Computed values

Crystal & System & Method & Shortest distance from the molecule's C to the surface's W [Å] & Shortest distance from the molecule's O to the surface's W [Å] & Shortest distance from the molecule's Ru to the surface's W [Å] & Elongation of the molecule's most stretched C-O bond on adsorption [%] & Net Bader charge of the adsorbed molecule [e] \\
\hline
bare W(110) & tricarbonyl(2,3-dimethylbutadiene)ruthenium adsorbed, 1.13 nm² cell & r2SCAN+rVV10 & 2.11 & 2.12 & 2.94 & 20 & -2.94 \\